DFT results

| crystal | case | method | remark | common logarithm of the desorption rate coefficient k_des in s⁻¹ at 200 °C | common logarithm of the desorption rate coefficient k_des in s⁻¹ at 300 °C | common logarithm of the desorption rate coefficient k_des in s⁻¹ at 400 °C |
|---|---|---|---|---|---|---|
| (CH3)2NNH2 adsorbed on Mo(110) | - | detailed balance with unit sticking on optB88-vdW//rev-vdW-DF2 | the same calculation in rev-vdW-DF2 missed its lab check on binding energies | -0.4 | 2.7 | 4.9 |
| adsorbed acacH on Ru(10-15) | Hacac: acetylacetone (enol) | detailed balance with unit sticking on rev-vdW-DF2 | this method missed its lab check on binding energies | -6.4 | -2.1 | 0.9 |
| Si-terminated MoSi2(10-11) slab (hexagonal bulk structure) with C2H4 adsorbed | - | detailed balance with unit sticking on optB88-vdW//rev-vdW-DF2 | the same calculation in rev-vdW-DF2 missed its lab check on binding energies | 2.9 | 5.4 | 7.1 |